According to vdW-DF-cx, the (010) facet of SnGe5 (P21/m, monoclinic) (8.2 Å film, hydrogen-capped) (remark: doubtful: it includes the strain energy of another functional's geometry) has a surface formation energy with respect to the bulk and H2 molecules of 0.553 J/m².
According to HSE06, the (110) facet of SnGe2 (Imma, orthorhombic) (8.0 Å film, hydrogen-capped) (remark: doubtful: it includes the strain energy of another functional's geometry) has a surface formation energy with respect to the bulk and H2 molecules of 0.336 J/m².
At the PBEsol level, the (110) facet of Ge3Si (I-42d, tetragonal) (11.9 Å film, hydrogen-capped) shows a surface formation energy with respect to the bulk and H2 molecules of 0.314 J/m².
At the BLYP level, the (100) facet of Ge5Si (P21, monoclinic) (11.8 Å film, hydrogen-capped) (remark: doubtful: it includes the strain energy of another functional's geometry) shows a surface formation energy with respect to the bulk and H2 molecules of 0.184 J/m².